C4LaY in C2/m, #12 by r²SCAN -> absorption of a small sphere in water (400 to 700 nm) 65 μm²/μm³, absorption of a small sphere in water (700 to 1350 nm) 3.3 μm²/μm³
Nb2PdPt3 in Pmm2 by r²SCAN -> absorption of a small sphere in water (400 to 700 nm) 9.7 μm²/μm³, absorption of a small sphere in water (700 to 1350 nm) 4.2 μm²/μm³